Simulation summary

At the PBEsol level, CsGeSbBr6 (P312) shows a Voigt–Reuss–Hill shear modulus of 3.66 GPa, a VRH Young's modulus of 9.97 GPa, a second-order elastic constant C11 of 20.17 GPa, a second-order elastic constant C12 of 12.39 GPa and a second-order elastic constant C13 of 9.13 GPa.
According to r2SCAN, a neutral Nb-on-Ta antisite (site 2 of 2) in Ta3Nb5P8 (P1) (32-atom cell, from the pure elements) has a formation energy of -0.16 eV.
At the r2SCAN level, Cs2MgCrH6 (P-3m1) shows an incompressibility of 20 GPa.
At the HSE06 level, BiTaO4 (Cm) shows a smallest interatomic separation of 1.836 Å.
According to r2SCAN+D4, an ultrathin sheet of InSbS (C2/m) (number of layers: 1) has an ionization potential (IP) of 5.55 eV.
At the PBEsol level, the (010) surface of Cs4RuO4 (C2/m) (6.6 Å film) shows a maximum site-projected spin moment of 0.931 Bohr magnetons.
According to rVV10, an ultrathin sheet of Nb2CSe2 (R-3m) (3L) (remark: doubtful: the differences between the cells may be largely numerical noise or rounding) has an electron work function of 5.17 eV.
At the r2SCAN level, a neutral actinium monovacancy in AcZn2PN4 (I-42m) (32-site supercell) shows an avg. 1NN radial relaxation around the defect (+ outward, − inward) of -0.026 Å and a maximum atomic displacement in the host lattice of 0.317 Å.